Calculated properties

Compound  Space group  Case  Method  Remark  Result
anatase TiO2 with 1 Pb for Ti and 2 F for O in 8 formula units  -  lowest arrangement found, stress-free, space group P-42m  DFT (LDA)  not checked against measurements  computed bandgap energy 1.97 eV
the reaction CH3O* → CH3* + O* on W(110)  -  -  r2SCAN+rVV10//rev-vdW-DF2  not checked against measurements  energy of reaction with all species adsorbed separately -1.87 eV
SiH<sub>3</sub>SiH<sub>2</sub> adsorbed on Ir(111) with an Si precoverage of 7.8 nm⁻²  -  lateral cell area: 1.03 nm²  r2SCAN+rVV10//rev-vdW-DF2  the same calculation in rev-vdW-DF2 missed its lab check on clean surfaces  formation energy ΔE<sub>f</sub> with respect to gaseous SiH<sub>4</sub> and H<sub>2</sub> -1.02 eV
Hf<sub>4</sub>NiP  P4/mcc, No. 124  cell and coordinates from the r²SCAN meta-GGA  r2SCAN + Boltzmann transport with a constant mean free path  not checked against measurements  Δρ<sub>⊥</sub>/ρ<sub>0</sub> (orbital, averaged over three axes, Bλ = 100 T·nm) 4.6 %; Δρ<sub>⊥</sub>/ρ<sub>0</sub> (orbital, averaged over three axes, Bλ = 1000 T·nm) 110 %; orbital Δρ<sub>∥</sub>/ρ<sub>0</sub> averaged over three axes at Bℓ = 100 T·nm 1.9 %; orbital Δρ<sub>∥</sub>/ρ<sub>0</sub> averaged over three axes at Bℓ = 1000 T·nm 32 %